Calculated properties

- CdBi2HfO6 (space group R3): PBEsol formation energy -1.9 eV/atom
- GaIn4As3N2 (space group Imm2): r2SCAN formation energy -0.2 eV/atom
- LiIn3As2Te2 (space group P-4m2): optB86b-vdW (remark: doubtful: it includes the strain energy of another functional's geometry) formation energy -0.4 eV/atom
- In5GaAs3Sb3 (space group P3m1): HSE06 (remark: doubtful: it includes the strain energy of another functional's geometry) formation energy -0.3 eV/atom
- Zr3C (space group Immm): SevenNet-0 (machine-learned potential) formation energy -0.5 eV/atom
- HfPtPd2 (space group P4/mmm): HSE06 (remark: doubtful: it includes the strain energy of another functional's geometry) formation energy -1.1 eV/atom
- Ga3Al2P4Sb (space group R3m): PBEsol formation energy -0.4 eV/atom
- ScAgS2 (space group P-421m): r²SCAN+rVV10 formation energy -1.4 eV/atom
- Ti2TaNbN4 (space group I4/mmm): r2SCAN formation energy -1.5 eV/atom
- BaGa2Se2Te2 (space group Cccm): PBEsol+D3 (remark: doubtful: it includes the strain energy of another functional's geometry) formation energy -0.9 eV/atom
- Sr2CuGe (space group R3m): HSE06 (remark: doubtful: it includes the strain energy of another functional's geometry) formation energy -0.4 eV/atom
- Ti2W (space group C2/m): SevenNet-l3i5 (machine-learned potential) formation energy -0.1 eV/atom